First-principles data

Formula  Space group  System  Theory  Lowest optical phonon frequency at Γ (imaginary shown as negative) [1/cm]
SrSnS₂  No. 123  -  HSE06  -138.2
Ag₂Ga₂STe₃  No. 156  using the In₂Ga₂STe₃ cell parameters  r2SCAN+D3(BJ)  -44.22
TiRuIrAl  No. 216  -  HSE06  224.7
Cs₂LiInF₆  No. 164  +1.5% shear deformation between [11-20] and [0001]  r2SCAN  44.16
BeHgSn₂As₄  No. 121  -  r2SCAN  46.22
Sn₂ZrS₄Se₂  No. 156  -  MACE-MPA-0+D3(BJ) (machine-learned potential)  21.34
NbMoSe₃Te  No. 156  ε_biax = -3% in the (0001) plane  r2SCAN+D3(BJ)  24.67
Be₂SnGeAs₄  No. 82  ε_biax = +2% in the (001) plane  PBEsol  84.59